Calculated properties

Compound  System  Functional  Remark  Em^SIA along [1-10] for Si [eV]  Em^SIA along [11-6] for Si [eV]
Si self-diffusion along the Σ19 (331)[1-10] symmetric tilt grain boundary in diamond-cubic Si  charge state 0  r2SCAN  not checked against measurements  0.27  1.41